First-principles data

gas-phase reaction SnCl4(OH2) → SnCl4 + H2O by a collision-limit estimate on r²SCAN-D4//PBE0-D3(BJ) (remark: not checked against measurements) -> log10 of an upper bound on the high-pressure rate constant in s⁻¹ (200 °C) 12.7
the reaction CCHC* → CHC* + C* on Ru(10-15) by RPBE//rev-vdW-DF2 (remark: not checked against measurements) -> reaction energy (each species adsorbed separately) -0.70 eV
Mo(NH₂)Br₃* → MoBr₃* + NH₂* on the Mo/N-terminated β-Mo₂N(001) surface by RPBE//rev-vdW-DF2 (remark: a reactant or product has no intact minimum; further bonds break past the saddle) -> activation barrier from the adsorbed reactant 1.12 eV
3C-silicon carbide, F substituting for C, 3C polytype, charge +2, spin 1/2, about C3v symmetry, nucleus: Si with 1 F at 1.82 Å and 3 C at 1.83 Å, 3.54 Å from the atom with the most spin by PBEsol on HSE06 geometries (remark: probably depends on the cell's size) -> net spin on the atom (in its Voronoi cell) 0.033 electrons